Calculated properties

Within DFT (PBEsol), CaHgIn2F10 in P-1 is found to have a mean atomic volume of 16.1 Å³ per atom.

NiSi in Imma (on the lattice of NiAl) was studied in GAM (remark: doubtful: it relaxed to a cell whose proportions differ from the given one's by over 8%), where its DOS near E_F (about ±0.2 eV) equals 0.508 states/eV per atom and its average v_F equals 4.588 10⁵ m/s.

Within DFT (PBEsol), SrZnO2 in Cmcm (remark: without LO-TO splitting) is found to have an ω_max(Γ) of 639 cm-1.

Sr4SnTe5 in I4/mmm (ε_[001] = -0.75%, uniaxial) was studied in DFT (r2SCAN), where its mean atomic volume equals 36.5 Å³ per atom.